Computed values

| Formula | Case | Functional | Remark | Unrelaxed removal energy of neutral Hf (all atoms fixed) [eV] |
|---|---|---|---|---|
| m-HfO₂(1̄11) bearing 2.3 nm⁻² terminal and 2.3 nm⁻² bridging OH, then with F substituted for OH at 3.1 nm⁻² | recoil ejection of Hf from the surface, Hf pushed directly away from the surface along its normal, 6 Hf-O and 1 Hf-F bonds holding it, 2.01 Å beneath the uppermost atom, 1.31 nm² cell at 0 K | RPBE on r²SCAN geometries | not checked against measurements | 22.94 |